Q: What does r²SCAN+rVV10 give for a C atom (bonded to 2 O and C) of intact adsorbed tBuCOOH on hydroxylated monoclinic HfO2(-111), with 2.3 terminal OH and 2.3 bridging OH per nm² (coverage 0.76 per nm²) (remark: at best metastable, as a reacted form is lower)?
A: The shortest bond length C-O is 1.25 Å, the longest bond length C-O is 1.28 Å, the bond length C-C is 1.52 Å and the height above the adsorbate-free surface's top heavy atom is 1.5 Å.